Computed values

[PBE+U] Sr4Fe6SbO12 in Fmm2: a-axis length = 13.82 angstrom, b-axis lattice constant = 13.86 angstrom, c = 10.01 angstrom
[GW (G0W0@LDA)] rhombohedral BTO: calculated Eg = 4.0 eV; vs experimental value: BaTiO3 (tetragonal perovskite): band gap = 3.2 eV (approximate value)
[r2SCAN+D3(BJ)] W4S3Se5 in P3m1, -2% biaxial strain in the (0001) plane: conduction-band effective mass = 0.47 mₑ
[HSE06@PBE] WSi3O8 in C2, uniaxial strain ε = -1% along [001]: calculated min. direct gap = 2.834 eV
[r²SCAN] YAl3O6 in R3: volume = 10 Å^3/atom
[GLLB-SC] yttrium scandate (YScO3) in P6_3/mmc: conduction-band effective mass = 1.01 mₑ
[TPSS] Ga2AlAs2Sb in P3m1: calculated Eg = 0.0 eV
[PBE] Ga2AlP3 in Cmc2_1, Cmc21 chemical order, 44% hetero-pairs: formation energy = -0.5 eV atom⁻¹